DFT results

| formula | space group | case | functional | result | measured |
|---|---|---|---|---|---|
| Cs₁₅AgPd₈I₁₆Cl₃₂ | C2, no. 5 | - | HSEsol | magnetic moment per atom 0.00 μ_B/atom | - |
| B1 calcium polonide | - | interstitial hydrogen (Hᵢ) | the study of a defect (r2SCAN, against HSE06's band edges) | ΔH_f of the defect at E_F = E_VBM + E_g/2 in its most favorable growth limit 1.98 eV | - |
| Ca₂MnCr₂VO₈ | Pc, no. 7 | - | r2SCAN+U | formation energy from the elements -2.66 eV/atom | - |
| wolframite-type indium vanadate | P2/c, no. 13 | (110) facet | r2SCAN+rVV10 | surface formation energy 1.17 J/m2 | - |
| KLaCu₄O₈ | I4̄m2, no. 119 | - | HSE06 | formation energy from the elements -1.15 eV/atom | - |
| Sr₁₀Ni₅O₁₉ | Immm, no. 71 | - | r2SCAN | modulus of rigidity (G) 68 GPa; elastic modulus 171 GPa | - |
| calcite-type FeBO3 | R-3c | (10-14) surface, on: cation | r2SCAN+U | adsorption energy of H₂O at a cation site -1.20 eV; adsorption energy of NH₃ at a cation site -1.38 eV; H₂O adsorption energy minus NH₃ adsorption energy on a metal/metalloid cation 0.18 eV | - |
| PaFe₃ | P6₃/mmc, no. 194 | - | r2SCAN | mass per unit volume 11.15 g/cm^3; formation energy ΔE_cp relative to the most competing phases 189 meV/atom; atomization energy per atom 4.92 eV/atom; density of states at the Fermi level 0.86 per eV per atom | - |
| HgBe₇Te₈ | Pm, no. 6 | interstitial hydrogen (Hᵢ) | the study of a defect (r2SCAN+rVV10, against HSE06's band edges) | ΔH_f of the defect at E_F = E_VBM + E_g/2 in its most favorable growth limit 1.34 eV | - |
| Zr₂Mn₂FeAl | Cmcm, no. 63 | (130) facet | r2SCAN | work function Φ 4.13 eV | - |
| Sr₃Al₁₀Si₂ | C2/m, no. 12 | - | r2SCAN | mean atomic volume 21.6 Å³/atom | - |
| BiInO4 | P2/c | element: O | r2SCAN | formation energy of a surface O vacancy 0.33 eV | - |
| Cu₂HgSiSe₄ | I4̄2m, no. 121 | - | r2SCAN | mass per unit volume 6.19 g/cm^3; formation energy ΔE_cp relative to the most competing phases -4 meV/atom; atomization energy per atom 3.23 eV/atom | Cu2HgSiSe4 (wurtz-stannite, Pmn21): density = 6.248 g/cm³ (300 K, X-ray) |
| Ta2NF7 | C2/m | - | r2SCAN+rVV10 | self-trapped hole (STH) binding energy 1.28 eV; ε_STH − ε_VBM 3.00 eV | - |
| Na₂LiBa₄AgTe₄F₄ | P222, no. 16 | (100) facet | r2SCAN+rVV10 | surface formation energy 0.70 J/m2 | - |
| HfTi₄N₆ | Cmcm, no. 63 | (025) facet | r2SCAN | surface formation energy 2.08 J/m2 | - |
| cubic perovskite AgZnF₃ | - | - | r2SCAN | K_0 99 GPa | - |
| TiNb2B4 | Immm | (010) surface | r2SCAN | surface formation energy 3.45 J/m2 | - |
| ThCr2Si2-type SmNi₂As₂ | - | (105) facet, spin-unpolarized | r2SCAN | work function Φ 3.45 eV | - |
| ScAl₃C₃ | R3m, no. 160 | - | HSE06 | calculated energy gap 1.29 eV | - |
| Ca₈Ni₃Au₅ | Cmm2, no. 35 | - | r2SCAN | formation energy from the elements -0.54 eV/atom | - |
| GdBiZr₆O₁₆ | I4̄m2, no. 119 | - | HSE06 | calculated energy gap 2.95 eV | - |
| Cs2GeCl4 | C2/m | (100) surface | r2SCAN+rVV10 | surface formation energy 0.18 J/m2 | - |
| Cd₂BeO₃ | Cmc2₁, no. 36 | - | r2SCAN | magnetic moment per atom 0.00 μ_B/atom | - |